Simulation summary

Si(111):Br with one Br per top Si, etch step (*Si)3SiBr + H(g) → Si-H-Si, with the radical bridging the two atoms whose bond has parted (H• breaking the Si-Si back bond), surface unit cell of 1.15 nm² by r²SCAN+rVV10 (remark: its electronic state is in doubt) → length of the new Si-H bond in the product 1.60 Å